{"formula": "RbSnInBr4Cl2", "sg": "C2", "xc": "r2SCAN", "shortest Rb–X distance (X in the first shell) [Å]": 3.277, "longest Rb bond length in the first coordination shell [Å]": 3.503}
{"formula": "RbNaMgO2", "sg": "No. 15", "xc": "r2SCAN", "shortest Rb–X distance (X in the first shell) [Å]": 2.943, "longest Rb bond length in the first coordination shell [Å]": 3.240}